DFT results

Crystal & System & Theory & Shortest nonbonded N···S distance between adsorbate N and surface S [Å] & Largest N-O bond length change upon adsorption [Å] \\
\hline
NO on a free-standing MoS$_2$ monolayer & coverage 0.72 per nm², intact & r²SCAN+rVV10 & 3.13 & 0.000 \\